Computed values

formula, space group, system, method, remark, result
tetragonal B24 C1 Mg2, P-4n2, -, r2SCAN, -, most intense Raman peak 457 1/cm; percentage share of the strongest Raman line in the spectrum's area 12; scattering efficiency of the most intense Raman band 480 ×10⁻⁹ per cm per sr; differential Raman cross section per unit volume summed over all lines 3900 ×10⁻⁹ per cm per sr; orientationally averaged clamped-ion permittivity 7.81
SrCaHf2O6, Imm2, holes, HSE06 + spin-orbit coupling, -, "Seebeck coefficient (1e+18 cm⁻³ doping, 900 K) 854 μV K⁻¹; Seebeck coefficient (1e+19 cm⁻³ doping, 900 K) 656 μV K⁻¹; Seebeck coefficient (1e+20 cm⁻³ doping, 900 K) 458 μV K⁻¹; Seebeck coefficient (1e+21 cm⁻³ doping, 900 K) 267 μV K⁻¹"
trigonal Fe1 O6 Sb1 Y1, P312, -, r2SCAN+U and PBEsol+U, -, static dielectric constant ε0 16.7
IrPTe, Pbca, -, r2SCAN, without LO-TO splitting, maximum zone-center phonon frequency (no LO-TO splitting) 412 1/cm
SrPt2Sb2, P4/nmm, -, r2SCAN, has imaginary modes; without LO-TO splitting, maximum zone-center phonon frequency (no LO-TO splitting) 178 1/cm
BiGa2S4, P4/nnc, holes, r2SCAN + spin-orbit coupling, -, "Seebeck coefficient (1e+18 cm⁻³ doping, 600 K) 752 μV K⁻¹; Seebeck coefficient (1e+19 cm⁻³ doping, 600 K) 553 μV K⁻¹; Seebeck coefficient (1e+20 cm⁻³ doping, 600 K) 356 μV K⁻¹; Seebeck coefficient (1e+21 cm⁻³ doping, 600 K) 165 μV K⁻¹"
AgPO4, C2/c, -, r2SCAN, -, mean atomic volume 13.7 Å³/atom
tetragonal tin(II) oxysulfate, P-421c, -, r2SCAN, without LO-TO splitting, maximum zone-center phonon frequency (no LO-TO splitting) 1162 1/cm